r2SCAN+rVV10 gives PbO (space group I4/m, no. 87) an elastic constant C11 of 31.0 GPa, an elastic constant C12 of 14.2 GPa, an elastic constant C13 of 7.3 GPa, an elastic constant C33 of 84.2 GPa, an elastic constant C44 of 1.3 GPa and an elastic constant C66 of 17.6 GPa.
r2SCAN+rVV10 shifted to the HSE06 gap predicts that HgLiNaTe2 (space group C2/m, no. 12) has a refractive index along a* (λ = 589 nm) of 3.00, a real part of the refractive index for E ∥ c at 589 nm of 3.45 and a n_b(589 nm) of 3.54.